First-principles data

We ran DFT (r2SCAN) on the (001) LaTeI surface in Pmmn and found that its valence band maximum below the vacuum level is 6.26 eV.
When β-Ga2O3 in C2/m is calculated with PBE0, the magnetic moment is 0.00 μB/atom.
When La2Ir3Al in R-3m is calculated with DFT (r2SCAN), the E_form is -0.87 eV atom⁻¹.
We ran r²SCAN+rVV10 on HfTi7N8 in Fm-3m and found that its E_form is -2.00 eV atom⁻¹.